{"formula": "amorphous oxide with a metal composition of In:Ga:Zn = 2:3:1", "case": "Ga atom (bonded to 4 O; to 5 O without the defect; 3.90 Å from the defect) at an O vacancy holding one H (charge +1; as H on metal; the missing O was bonded to 1 In, 1 Ga and 2 Zn; nearest metals Zn at 1.9 Å, Zn at 2.0 Å, Ga at 2.1 Å, In at 2.4 Å and In at 3.3 Å)", "xc": "HSE06 on r2SCAN geometries", "remark": "such values missed their lab check; a learned potential made the glass", "nuclear quadrupole coupling constant C_Q of ⁷¹Ga [MHz]": -5.5}